Calculated properties

With PBEsol, we obtain for Al4PSb3 (Pmm2) a longest distance from Sb to its first shell of neighbours of 2.694 Å.
Calculations on NaSb (P21/c) (under uniaxial strain of -3% in the [100] direction) with PBE yield a longest distance from Sb to its first shell of neighbours of 3.387 Å and a mean transverse strain of 1.011 %.
Calculations on Ag12Sn3Sb (Pmm2) (under uniaxial strain of +1.5% in the [100] direction) with PBEsol yield a longest distance from Sb to its first shell of neighbours of 2.997 Å and a mean transverse strain of -0.564 %.
Calculations on BiSb3Te6 (Cm) (+1% equibiaxial strain in (001)) with PBE+D3(BJ) yield a longest distance from Sb to its first shell of neighbours of 3.299 Å and a strain normal to the (001) plane of -1.288 %.
With PBEsol, we obtain for In2GaAlSbAs3 (Pmm2) (+1% uniaxial strain along [010]) a longest distance from Sb to its first shell of neighbours of 2.772 Å and a mean transverse strain of -0.272 %.
Calculations on BiSbSeTe2 (Imm2) (under uniaxial strain of +1.5% in the [100] direction) with PBE yield a longest distance from Sb to its first shell of neighbours of 3.339 Å and a mean transverse strain of -0.699 %.
With PBEsol, we obtain for Ga2Al2SbAs3 (Amm2) (under uniaxial strain of +1.5% in the [010] direction) a longest distance from Sb to its first shell of neighbours of 2.604 Å and a mean transverse strain of -0.377 %.
Calculations on dyscrasite (Ag3Sb) (Pmm2) with r2SCAN yield a longest distance from Sb to its first shell of neighbours of 3.234 Å.
Calculations on Sb4S3Te3 (C2/m) (-1% biaxial strain in the (001) plane) with PBE+D3(BJ) yield a longest distance from Sb to its first shell of neighbours of 3.057 Å and a strain normal to the (001) plane of 0.798 %.
Calculations on SbSBr (Pnma) with PBE+D3(BJ) yield a longest distance from Sb to its first shell of neighbours of 2.942 Å.
Calculations on MoSb2 (Pnnm) (-1.6% equibiaxial strain in (001)) with PBEsol yield a longest distance from Sb to its first shell of neighbours of 3.212 Å and a strain normal to the (001) plane of 1.388 %.
With PBEsol, we obtain for Ni3Sn2Sb2 (C2/m) (-1% equibiaxial strain in (100)) a longest distance from Sb to its first shell of neighbours of 2.740 Å and a strain normal to the (100) plane of 1.104 %.
With PBE, we obtain for B6AlSb7 (Cm) (under uniaxial strain of -1.2% in the [100] direction) a longest distance from Sb to its first shell of neighbours of 2.597 Å and a mean transverse strain of 0.292 %.
With LDA, we obtain for Al3AsSb2 (Imm2) (+0.8% equibiaxial strain in (001)) a longest distance from Sb to its first shell of neighbours of 2.661 Å and a strain normal to the (001) plane of -0.832 %.
With PBEsol, we obtain for KSbO3 (Pnma) (-1.2% biaxial strain in the (100) plane) a longest distance from Sb to its first shell of neighbours of 1.989 Å and a strain normal to the (100) plane of 0.623 %.
With rev-vdW-DF2, we obtain for SnGeSb4Te8 (C2/m) (+2% equibiaxial strain in (100)) a longest distance from Sb to its first shell of neighbours of 3.274 Å and a strain normal to the (100) plane of -2.183 %.